First-principles data

- free-standing wurtzite (P6_3mc) GaN(0001) slab with 6 cation layers, 2×2 in-plane cell, positive termination decorated with Cl⁻ and negative termination with H⁺, 1 of each per 35 Å²: r2SCAN+rVV10 (remark: not checked against measurements; without spin, though a triplet is lower in r2SCAN+rVV10; it may have no barrier to the lower form; only metastable) polar displacement at the film center normalized to the bulk value (along the bulk polar direction) 89 %, in-plane polar displacement of cations relative to anions at the film centre (magnitude) 0.000 Å, polar cation shift u⊥ w.r.t. anions (film center, toward the + face) 0.571 Å